Calculated properties

GGA-PBEsol gives the (10-10) surface of Sr2Cu3Al6 [#189] (6.7 Å slab) (remark: doubtful) an average DOS within approximately ±0.2 eV of the Fermi level of 0.404 states/eV per atom.
r²SCAN gives AuCu2In4 [#12] an average DOS within approximately ±0.2 eV of the Fermi level of 0.356 states/eV per atom.
rev-vdW-DF2 gives a free-standing 2D crystal of Ge2Te3 [#166] (2 ML) an average DOS within approximately ±0.2 eV of the Fermi level of 0.661 states/eV per atom.
optPBE-vdW gives Hf2NbVN4 [#8] an average DOS within approximately ±0.2 eV of the Fermi level of 0.251 states/eV per atom.